Calculated properties

Mg2S3Zn in Cc, monoclinic was studied in r2SCAN, where its ρ equals 2.69 g/cm^3, its energy above the lowest-energy combination of other phases equals 31 meV atom⁻¹ and its cohesive energy (E_coh) equals 3.71 eV atom⁻¹.

Within r2SCAN, CeTiGe in P4/nmm is found to have a ρ of 6.35 g/cm^3, an energy above the lowest-energy combination of other phases of 20 meV atom⁻¹, a cohesive energy (E_coh) of 4.88 eV atom⁻¹ and a D(EF) of 1.13 per eV per atom.

Within r2SCAN+rVV10, Er3CuGeS7 in P63 is found to have a ρ of 6.06 g/cm^3 and an energy above the lowest-energy combination of other phases of -20 meV atom⁻¹. Measurements on it find a density of 6.0248 g/cm³ (hexagonal, calculated from X-ray cell).

Ba7CaO48W16 in C2/m, monoclinic was studied in r2SCAN+U, where its ρ equals 7.09 g/cm^3 and its energy above the lowest-energy combination of other phases equals 77 meV atom⁻¹.

Ga2Pd2Sm in I4/mmm, tetragonal was studied in r2SCAN, where its ρ equals 8.97 g/cm^3, its energy above the lowest-energy combination of other phases equals 26 meV atom⁻¹ and its D(EF) equals 0.67 per eV per atom.

Within r2SCAN+D4, SbSe in P-3m1, trigonal is found to have a ρ of 5.90 g/cm^3, an energy above the lowest-energy combination of other phases of 23 meV atom⁻¹ and a D(EF) of 0.03 per eV per atom.

Within r2SCAN, chalcopyrite CdSnP2 in I-42d is found to have a ρ of 4.77 g/cm^3, an energy above the lowest-energy combination of other phases of -26 meV atom⁻¹ and a cohesive energy (E_coh) of 2.95 eV atom⁻¹. In the lab, it shows a density of 4.853 g/cm³ (chalcopyrite, X-ray).

HfSbSc in I4/mmm, tetragonal was studied in r2SCAN+rVV10, where its ρ equals 8.51 g/cm^3, its energy above the lowest-energy combination of other phases equals 26 meV atom⁻¹, its cohesive energy (E_coh) equals 5.32 eV atom⁻¹ and its D(EF) equals 0.89 per eV per atom.

GeK2Te5 in I4/mcm, tetragonal was studied in r2SCAN+rVV10, where its ρ equals 4.90 g/cm^3, its energy above the lowest-energy combination of other phases equals -13 meV atom⁻¹ and its cohesive energy (E_coh) equals 2.89 eV atom⁻¹.

Within r2SCAN, Sc3Si8Zr in Pmm2, orthorhombic is found to have a ρ of 3.71 g/cm^3, an energy above the lowest-energy combination of other phases of 49 meV atom⁻¹, a cohesive energy (E_coh) of 5.14 eV atom⁻¹ and a D(EF) of 0.30 per eV per atom.

Within PBEsol, AgAl72La23 in P-6m2, hexagonal is found to have a ρ of 4.22 g/cm^3, an energy above the lowest-energy combination of other phases of 28 meV atom⁻¹ and a D(EF) of 0.37 per eV per atom.

Within r2SCAN, Ca3Ga2P4 in C2/c, monoclinic is found to have a ρ of 3.18 g/cm^3, an energy above the lowest-energy combination of other phases of -2 meV atom⁻¹ and a cohesive energy (E_coh) of 3.89 eV atom⁻¹. In experiments on Ca3Ga2P4 (C2/c), the density is 3.174 g/cm³ (monoclinic, single crystal, 200 K, X-ray density).

Within r2SCAN, CaNiSn3 in Cmmm, orthorhombic is found to have a ρ of 6.30 g/cm^3, an energy above the lowest-energy combination of other phases of -2 meV atom⁻¹, a cohesive energy (E_coh) of 3.69 eV atom⁻¹ and a D(EF) of 0.32 per eV per atom.

Hf5Hg3 in I4/mcm, tetragonal was studied in r2SCAN, where its ρ equals 14.61 g/cm^3, its energy above the lowest-energy combination of other phases equals 100 meV atom⁻¹, its cohesive energy (E_coh) equals 4.21 eV atom⁻¹ and its D(EF) equals 0.85 per eV per atom.

Within r2SCAN, fluorite-type manganese(II) fluoride is found to have a ρ of 4.50 g/cm^3 and a cohesive energy (E_coh) of 4.52 eV atom⁻¹. Experiment gives MnF2 (P42/mnm) a density of 3.891 g/cm³ (298 K) and a cohesive energy of 4.44 eV per atom (heats of formation).

Within r2SCAN+U, Cu32Hg15SnO64 in I-4 is found to have a ρ of 8.34 g/cm^3, an energy above the lowest-energy combination of other phases of 71 meV atom⁻¹ and a D(EF) of 0.11 per eV per atom.